DFT results

compound; space group; functional; result
VBO4; No. 2; r2SCAN meta-GGA; "mean Bader basin volume (V) 7.5 Å³; mean Bader basin volume (B) 1.2 Å³; mean Bader basin volume (O) 15.4 Å³"
SrNiZn2Ga; No. 123; r2SCAN meta-GGA; "mean Bader basin volume (Sr) 19.6 Å³; mean Bader basin volume (Ni) 15.8 Å³; mean Bader basin volume (Zn) 20.6 Å³; mean Bader basin volume (Ga) 22.7 Å³"
potassium metaarsenate; No. 60; r2SCAN meta-GGA; "mean Bader basin volume (K) 18.8 Å³; mean Bader basin volume (As) 8.4 Å³; mean Bader basin volume (O) 17.4 Å³"
BiHgSbS4; No. 12; r²SCAN+rVV10; "mean Bader basin volume (Bi) 23.3 Å³; mean Bader basin volume (Hg) 23.6 Å³; mean Bader basin volume (Sb) 21.7 Å³; mean Bader basin volume (S) 26.9 Å³"
MgAuIn2; Cmcm; r2SCAN meta-GGA; "mean Bader basin volume (Mg) 8.1 Å³; mean Bader basin volume (Au) 31.0 Å³; mean Bader basin volume (In) 24.3 Å³"
BaRh2Sn3; No. 63; r2SCAN meta-GGA; "mean Bader basin volume (Ba) 27.9 Å³; mean Bader basin volume (Rh) 21.0 Å³; mean Bader basin volume (Sn) 23.7 Å³"
Ho2Ni12As7; No. 174; r2SCAN meta-GGA; "mean Bader basin volume (Ho) 15.0 Å³; mean Bader basin volume (Ni) 11.5 Å³; mean Bader basin volume (As) 16.4 Å³"
Sc2V4Ga3C3; No. 15; r2SCAN meta-GGA; "mean Bader basin volume (Sc) 10.6 Å³; mean Bader basin volume (V) 9.7 Å³; mean Bader basin volume (Ga) 19.8 Å³; mean Bader basin volume (C) 12.1 Å³"